Computed values

Compound; Space group; System; Functional; Remark; Result
O3-NaScO2; R-3m; neutral vacancy on the Sc sublattice (VSc), supercell size: 28 atoms, reference: pure elements; GGA-PBE; -; E_form 12.72 eV
TaNbO5; Pmn2_1; (100) surface, film 9.5 angstroms in thickness; HSE06@PBE; -; electron affinity χ 3.21 eV
ordered In0.5Al0.5N; R3m; (11-20) surface, film 6.6 angstroms in thickness; r²SCAN; -; electron affinity χ 4.09 eV
Ge3SSeTe; P3m1; -; GGA-PBEsol; -; calculated Eg 0.37 eV
Hg2ZnTeS2; Imm2; -; GGA-PBE; -; "transverse wave speed cT in a polycrystalline solid 1.650 km s⁻¹; θD^el 182.5 K"
Ga5P2As2Sb; Cm; (010) surface, 6.0 Å film; PET-MAD-S 1.6 (machine-learned potential); -; E_surf 0.72 J m-2
FeAs4; C2/c; (001) surface, film 20.7 angstroms in thickness; GGA-PBEsol; doubtful; E_vac − EF 4.90 eV
Ba2ZrTiO6; Fm-3m; neutral vacancy on the Ti sublattice (VTi), supercell size: 40 atoms, reference: pure elements; r2SCAN+rVV10; -; E_form 16.71 eV